Cs₂FI (No. 127), (100) surface plane, 4.4 Å thin film; DFT-PBEsol; mean nearest-neighbour (NN) spacing: 3.000 Å; separation of the film's two opposite outermost atomic planes: 2.004 Å; minimum atomic pair distance r_min: 2.807 Å
ordered In₀.₅Ga₀.₅S₀.₅Se₀.₅ (No. 160); PBE+D3(BJ); me*: 0.12 m_e
ordered Zr₀.₅Ti₀.₅Si (No. 11); DFT-PBE; minimum atomic pair distance r_min: 2.431 Å
α-Sn (No. 227); WC (remark: doubtful); average DOS within approximately ±0.2 eV of the Fermi level: 0.062 states/eV per atom
CuCo (No. 194), Pd substitutional on Cu (Pd_Cu), substituted fraction x = 1/18; DFT-PBEsol; length of lattice vector a: 2.465 Å; c-axis length: 8.343 Å; ⟨d⟩ from the doped site to its 12 NNs: 2.526 Å; relative change in volume per atom: 1.121 %
In₂ZnS₄, 2D sheet; PBE+D3 (remark: doubtful); vacuum work function: 6.44 eV
WTiCN (No. 156), Zr substitutional on Ti (Zr_Ti), 11.1% Zr doping; DFT-PBE; length of lattice vector a: 2.928 Å; c-axis length: 5.643 Å; ⟨d⟩ from the doped site to its 6 NNs: 2.272 Å; relative change in volume per atom: 1.366 %
B2 AlCo, (110) surface plane, 11.9 Å thin film; DFT (LDA); vacuum work function: 5.14 eV
HfTi2N3 (Immm), C substituting for N (site 1 of 2), 16.7% C; DFT (r2SCAN); average DOS within approximately ±0.4 eV of the Fermi level: 0.360 states/eV per atom
Ti (No. 65), at a (101̄0) biaxial strain of +3%; DFT-PBE; length of lattice vector a: 4.717 Å; lattice constant b: 7.778 Å; c-axis length: 2.916 Å
ordered Ga₀.₅Al₀.₅As (No. 1), Mg substitutional on Al (Mg_Al) (site 1 of 3), substituted fraction x = 1/6; PET-OMat-S (machine-learned potential); energy of substitution: 0.59 eV
HFeSe₂ (No. 62); SevenNet-0 (machine-learned potential); ΔHf: -0.15 eV/atom
TiSi, (100) film, about 7 Å thick, with Zr for the outermost Ti; DFT-PBEsol; vacuum work function: 3.61 eV
ordered NbAs₀.₅P₀.₅ (No. 8); DFT (r2SCAN); average DOS within approximately ±0.4 eV of the Fermi level: 0.256 states/eV per atom
Ag₂Mg (No. 71), Li substitutional on Mg (Li_Mg), substituted fraction x = 1/9; DFT (r2SCAN) (remark: doubtful: it includes the strain energy of another functional's geometry); energy of substitution: 0.06 eV
ordered Ga₀.₅Al₀.₅P (No. 26); DFT-PBEsol; ρ_calc: 3.247 g/cm3; mean nearest-neighbour (NN) spacing: 2.357 Å; length of lattice vector a: 3.851 Å; lattice constant b: 6.657 Å; c-axis length: 6.331 Å; mean nearest-neighbour (NN) distance of phosphorus for a coordination number of 4: 2.362 Å